Q: What does CCSD(T)//ωB97X-D3(BJ) give for the gas-phase DEA channel RuCl(NH2) + e⁻ → RuCl + NH2⁻ (remark: not checked against measurements)?
A: The thermochemical threshold energy at 0 K is 2.47 eV.

Q: What does vdW-DF2 give for Ru(EtCp)2 adsorbed on bare RuAl(110) (undissociated, 1.00 molecules/nm²) (remark: the same calculation in r2SCAN+rVV10 missed its lab check; partly dissociated, with a bond stretched by over 18%; at best metastable, as a reacted form is lower in r2SCAN+rVV10)?
A: The adsorption energy (negative if bound) is -0.15 eV.

Q: What does PBEsol give for the Σ9 (111)/(-1-15)[1-10] asymmetric tilt grain boundary in CsCl-type IrAl (remark: not checked against measurements)?
A: The grain boundary energy is 1.535 J/m².

Task: estimate the rev-vdW-DF2 result for TiBr2 adsorbate on Al-terminated γ-TiAl (110).
Answer: shortest bond from adsorbate Ti to surface Ti 2.62 Å, shortest bond from adsorbate Ti to surface Al 2.83 Å, shortest bond from adsorbate Br to surface Al 2.67 Å and Ti-Br bond length within the adsorbate 2.49 Å

Q: What does PBEsol give for the band of the bend of CH bonded to two C and Hf (the 4th highest in wavenumber of 5 such; 2 modes per cell) at the reacting site before the step O-H* + O-Hf(C5H5)(NMe2)2* → (O)2Hf(C5H5)(NMe2)* + HNMe2 (earlier: HfCp(NMe2)3 binds at O-H and loses NMe2 as HNMe2) on amorphous SiO2 surface with 4.1 OH groups per nm² (in-plane cell area of 1.5 nm²) (remark: not checked against measurements; one small patch, and a learned potential made the glass; rough, from few k-points)?
A: The infrared intensity (per cell, summed over both in-plane directions) is 2.9 km/mol.

Task: estimate the RPBE//r2SCAN+rVV10 result for amorphous HfO2 with 6.7 OH per nm², after replacing 1.7 OH per nm² by F (1.20 nm² cell) (remark: one patch of a glass that a learned potential made).
Answer: shift of the vacuum level from the unmodified surface (against the potential deep in the slab) 0.44 eV

Task: estimate the PBEsol ΔSCF on r2SCAN+rVV10 geometries result for a surface F atom (bonded to Al; 1.5 Å below the surface's top heavy atom) of amorphous Al2O3 surface with F at an areal density of 7.2 atoms/nm² (remark: its lab check passed, but had no case like this; one small patch, and a learned potential made the glass; the surface is metastable, as it has a lower form).
Answer: core-level F 1s binding energy (from the vacuum level, calibrated to one measured line) 691.80 eV

Q: What does r2SCAN+rVV10 give for PH3 adsorbed on 4H-SiC(0001), with one H on each top Si atom (coverage 1.02 per nm², intact) (remark: not checked against measurements)?
A: The adsorption energy (negative if bound) is -0.12 eV.

Q: What does transition-state theory on RPBE//r2SCAN+rVV10 give for the reaction AsH3(g) → AsH2* + H* (dissociative adsorption) at the two atoms of one dimer (bare Si and bare Si) on clean Si(001)-2×1 with one Ge atom just underneath the site (A = 2.36 nm² per surface cell) (remark: r2SCAN+rVV10 missed its lab check on barriers)?
A: The log10 of the rate constant of crossing the barrier in s⁻¹ (from the adsorbed state, 800 °C) is 10.5 and the log10 of the rate constant of crossing the barrier in s⁻¹ (from the adsorbed state, 1000 °C) is 10.8.

Q: What does r²SCAN give for an O atom (bonded to 3 Ga; 2.91 Å from the defect) at interstitial H (charge -1; as a hydroxyl; nearest metals Ga at 2.4 Å, Ga at 2.5 Å, Ga at 2.5 Å, Ga at 2.6 Å and Ga at 2.9 Å) in Ga2O3 in the amorphous state (remark: such values missed their lab check; a learned potential made the glass; metals trap two of the electrons, and in HSE06 such forms are almost never as stable as charge +1)?
A: The quadrupole coupling C_Q of ¹⁷O is 6.48 MHz and the field-gradient asymmetry η is 0.27.

Q: What does PBEsol give for SrTiO3 perovskite with 2 Er on Ti sites and 1 oxygen vacancy per 4 f.u. (lowest-energy configuration found, zero stress, space group Pm, pseudocubic axes with a ≤ b ≤ c) (remark: not checked against measurements)?
A: The lattice constant a is 4.023 Å, the lattice constant b is 4.033 Å, the lattice constant c is 4.192 Å, the volume per formula unit is 68.01 Å³, the mean bond angle at the anions that join octahedra is 154.5 degrees and the largest deviation of a cell angle from 90° is 0.2 degrees.

Task: estimate the r2SCAN+rVV10 result for H2O2 on clean MgO(100) (undissociated, 0.71 molecules/nm²).
Answer: adsorption energy (negative if bound) -1.07 eV

Q: What does r2SCAN with HSE06 band edges give for vanadium (V, which isn't a vacancy) on Al's site in Al7BN8 [Cm] (an ordered alloy, on the 4b site with 4 N neighbours at a mean 1.90 Å) (remark: this method missed its lab check)?
A: The highest stable charge is 2 e.

Q: What does r²SCAN give for L12 HfRh3 (remark: not checked against measurements)?
A: The Fermi surface area summed over both spins is 41.2 Å⁻², the mean Fermi velocity is 5.73 ×10⁵ m/s and the density of states at the Fermi level is 0.788 states/(eV atom).

Task: estimate the r²SCAN result for an O atom (bonded to 1 In, 1 Ga and 1 Zn; 2.78 Å from the defect) at an O vacancy holding two H (charge +2; as one H on metal and a hydroxyl; the missing O was bonded to 2 Ga and 2 Zn; nearest metals Ga at 1.8 Å, Ga at 1.9 Å, Zn at 2.6 Å, Zn at 3.4 Å and Zn at 3.6 Å) in low-density amorphous InGaZnO4 (5.24 g/cm³) (remark: not checked against measurements; a learned potential made the glass; includes a lasting rearrangement of the glass; without the cell's charged background, about 0.2 eV higher per unit of positive charge; with the core hole its sign may differ).
Answer: initial-state O 1s binding-energy shift (relative to its element's mean in the defect-free film) 0.09 eV and initial-state O 1s binding-energy shift (relative to the same atom without the defect) 0.00 eV

Q: What does r²SCAN give for polar o-ZrO2 with 6.25% of the cations replaced by Lu and 1.56% of the O sites left vacant as compensation (film orientation (001), 0% biaxial strain, Zr30Lu2O63 simulation cell, one quasi-random structure) (remark: not checked against measurements)?
A: The theoretical band gap (counting any defect levels) is 3.8 eV.